Computed values

* Pt (Fm-3m), free-standing 0.78 nm thick (100) film, 4 atomic layers: PBEsol + non-self-consistent spin-orbit coupling density of states at the Fermi level 1.77 states/(eV atom)
* amorphous InGaZnO4 of low density (4.75 g/cm³), In atom (bonded to 5 O; 3.46 Å from the defect) at an O vacancy holding one H (charge +1; as H on metal; the missing O was bonded to 2 In and 1 Ga; nearest metals Ga at 1.8 Å, In at 2.3 Å, In at 2.7 Å, Zn at 3.2 Å and In at 3.5 Å): LAK on r2SCAN geometries (remark: such values missed their lab check, which had only other elements; a learned potential made the glass) quadrupole coupling C_Q of ¹¹⁵In -123 MHz
* gas-phase MoClBr2 fragmenting into MoBr2 and atomic chlorine: B2GP-PLYP-D3(BJ)//ωB97X-D3(BJ) (remark: not checked against measurements) bond dissociation energy at 0 K 3.98 eV
* AlCl3(ads) on freestanding ML-WSe2, coverage 0.66 per nm², intact: ωB97M-V//r2SCAN+rVV10 (remark: not checked against measurements) adsorption energy (against half a free Al2Cl6 molecule) -0.13 eV
* SiMe3(OMe) adsorbed on bare W(110), coverage 0.88 per nm², intact: r2SCAN+rVV10 (remark: this method missed its lab check) adsorption energy (negative if bound) -1.06 eV
* BP (F-43m), intrinsic stacking fault on (111): HSE06 on r2SCAN geometries step in an electron's potential energy across the fault (going towards the cation face) -0.101 eV
* Rh, substitutional Pd (Pd_Rh): r²SCAN (remark: the same calculation in PBEsol missed its lab check) relaxation volume 1.1 Å³, slope of the formation energy with tensile biaxial strain in the (111) plane -29 meV/%, slope of the formation energy with tensile strain under uniaxial stress along [100] -8 meV/%
* electron-impact ion-pair formation from gas-phase CH2FCHF2 producing CHF2⁻ and CH2F⁺, parent molecule: 1,1,2-trifluoroethane: CCSD(T)//ωB97X-D3(BJ) (remark: not checked against measurements) thermochemical threshold energy at 0 K 12.29 eV
* a single Cu adatom on Ta(110) with Ga in a quarter of its top layer: r2SCAN+rVV10 (remark: the added element's arrangement is assumed) distance to the nearest Ga atom (at its lowest site) 2.40 Å, height above the clean surface's outermost atom (at its lowest site) 1.52 Å, Bader charge (at its lowest site) -0.47 e, magnitude of its Hirshfeld spin moment (at its lowest site) 0.00 μB
* scission of the Si-N bond of Si(NH2)3-N(SiH3)2 (a Si3N4 model cluster) by H2PO4⁻ in aqueous solution, 3 further explicit waters, etchant at 1 mol/L, associative path: LC-ωPBE-D3(BJ)/SMD//B3LYP-D4 (remark: this method missed its lab check; probably overstates the barrier, as another protonated group would leave first; ωB97M-V's Si-N barriers are far below those from measured etch rates) Gibbs energy barrier at 25 °C (largest rise from the reactants or any minimum reached first, even off the path) 53.2 kJ/mol, log10 of the Eyring rate per bond in s⁻¹ (25 °C, 1 mol/L of etchant) 3.5
* amorphous mixed oxide of indium, gallium and zinc in the atomic proportions 3:1:1, Ga atom (bonded to 4 O; 3.17 Å from the defect) at an O vacancy holding one H (charge +1; as H on metal; the missing O was bonded to 3 In; nearest metals In at 2.1 Å, In at 2.1 Å, In at 2.1 Å, Ga at 3.5 Å and In at 3.8 Å): r²SCAN (remark: such values missed their lab check; a learned potential made the glass) quadrupole coupling C_Q of ⁷¹Ga -18.3 MHz, field-gradient asymmetry η 0.34
* bare Ru(0001), reaction benzotriazole → C6H4N3* + H* (by C-H scission), 1.01 nm² cell, gas at 10 Pa: transition-state theory on optB88-vdW//r2SCAN+rVV10 (remark: r2SCAN+rVV10 missed its lab check on sticking probabilities; with estimated vibrations) log10 of the rate constant of the reaction from the adsorbed state in s⁻¹ (250 °C) 5.8
* gaseous SnH3Br⁺, doublet, cation of: bromotrihydridotin: ωB97X-D3(BJ) Hirshfeld charge on the Sn atom 0.64 e, Hirshfeld charge on each H atom -0.01 e, Hirshfeld charge on the Br atom 0.40 e, Hirshfeld spin population on the Sn atom 0.02, Hirshfeld spin population on each H atom 0.00, Hirshfeld spin population on the Br atom 0.95
* (-111)-oriented monoclinic HfO2 after surface hydroxylation (2.3 × 10¹⁴ terminal and 2.3 × 10¹⁴ bridging OH groups/cm²), surface Hf atom (bonded to 6 O, and to N of the adsorbate; 1.8 Å below the adsorbate-free surface's top heavy atom; one of 2 alike) beside the adsorbed product of the step O-H* + Hf(NEtMe)4 → O-Hf(NEtMe)3* + HNEtMe, coverage 0.76 per nm²: PBEsol ΔSCF on r2SCAN+rVV10 geometries (remark: its lab check passed, but had no case like this; the product may have lower forms; less sure for a transition metal in a compound) core-level Hf 4f7/2 binding-energy shift (relative to the substrate's own line) -0.06 eV
* otherwise H-covered Si(001)-2×1, band of the skeletal bend at B bonded to two Cl and Si (mixed with the skeletal bend at Si bonded to B and three Si; motion of the slab's own bonds; one mode per cell) at the reacting site after the step BCl3(g) → BCl2* + Cl* (at the two atoms of one dimer (bare Si and bare Si)), 2.4 nm² cell: r2SCAN+rVV10 (remark: the product may have lower forms) harmonic wavenumber 426 cm-1
* amorphous In-Ga-Zn oxide (In:Ga:Zn = 10:1:1), Ga atom (bonded to 4 O; 3.80 Å from the defect) at an O vacancy (charge 0; the missing O was bonded to 3 In; nearest metals In at 1.4 Å, In at 2.1 Å, In at 2.2 Å, In at 3.2 Å and In at 3.6 Å): r²SCAN (remark: such values missed their lab check; a learned potential made the glass) quadrupole coupling C_Q of ⁷¹Ga 13.4 MHz, field-gradient asymmetry η 0.74
* polar orthorhombic (Pca21) Hf0.5Zr0.5O2 with Sc on 18.8% of the cation sites and compensating vacancies on 4.69% of the O sites, stress-free, one quasi-random Hf13Zr13Sc6O61 cell: r2SCAN+rVV10 (remark: not checked against measurements; the polar phase is strongly distorted; a more distorted form of the stress-free polar phase is lower) mean optical permittivity 4.78
* CoSi2, A step (close-packed, with a square microfacet) on the (111) surface, fluorite structure, unreconstructed, terrace ending in a whole Si-Co-Si layer, one layer high, from the vicinal (223) surface with terraces 15.2 Å wide, lowest-energy edge termination in PBEsol at midway chemical potentials, whose least coordinated atom is Si with 5 neighbours, with 1 more Si atom per period than the crystal and its terraces would have: LDA on rescaled PBEsol geometries (remark: such dipoles came out smaller than the few measured ones) step dipole moment per period (positive if it lowers the work function) 0.260 D
* a-SiO2 (4.1 OH/nm²), reaction O-H* + Mo(NtBu)2(NMe2)2 → O-Mo(NtBu)2(NMe2)* + HNMe2 (Mo(NtBu)2(NMe2)2 = bis(tert-butylimido)bis(dimethylamido)molybdenum) at a full inhibitor layer of trimethoxy(propyl)silane (bound by Si(nPr)(OMe)3 + H* → SiC5H13O2* + CH4O; 2.8 per nm²), less one molecule per cell,, 1.45 nm² cell: ωB97M-V//r2SCAN+rVV10 (remark: not checked against measurements; one patch of a glass that a learned potential made; the slab has a lower form) transition-state energy (relative to the separated reactants) -0.40 eV, activation barrier (from the adsorbed state) 0.69 eV, reaction energy (from the separated reactants to the adsorbed products) -1.18 eV, reaction energy (from the separated reactants to the separated products) -0.04 eV
* a single Al adatom on Cu(111) under 1.5% of biaxial tension: r2SCAN+rVV10 (remark: not checked against measurements) hopping diffusion barrier in the easiest direction 0.047 eV
* a-Al2O3 (7.2 OH/nm²), H2 adsorbed on a full inhibitor layer of benzenethiol (bound by PhSH + OH* → C6H5S* + H2O; 2.7 per nm²), 1.11 nm² cell, gas at 10 Pa: transition-state theory on r2SCAN+rVV10 (remark: this method missed its lab check on layers' densities and losses; includes a surface proton's move; one patch of a glass that a learned potential made; the reference surface relaxed to a lower form; the slab has a lower form) log10 of the equilibrium fractional coverage by the intact molecule, ignoring reactions (250 °C) -8.9
* the reaction PF3* → PF2* + F* on Ru/Si-terminated CsCl-type RuSi(110): RPBE//rev-vdW-DF2 activation barrier from the adsorbed reactant 1.24 eV, energy of the transition state relative to the gas-phase reactant 0.27 eV
* orthorhombic NiSi (#62), isolated [010] nanowire with a diameter of 1 nm, made, 22 atoms per repeat, as Ni11Si11: r²SCAN (remark: not checked against measurements) excess energy over the bulk crystal (0 K) 0.657 eV/atom, excess energy per nominal surface area (0 K) 2.21 J/m²
* zinc-blende GaP (F-43m), Cl on P's site, charge +2, no free-carrier scattering, 1e20 defects/cm³: HSE06 (partly with r2SCAN force constants) + T-matrix and Boltzmann transport (remark: the same calculation in r2SCAN missed its lab check on dopants that give free carriers) mean phonon-defect scattering rate from the mass change alone (0.5 THz) 3.6e-05 ns⁻¹, mean phonon-defect scattering rate from the mass change alone (1 THz) 0.00063 ns⁻¹, mean phonon-defect scattering rate from the mass change alone (1.5 THz) 0.0037 ns⁻¹, mean phonon-defect scattering rate from the mass change alone (2 THz) 0.015 ns⁻¹, mean phonon-defect scattering rate from the mass change alone (3 THz) 0.16 ns⁻¹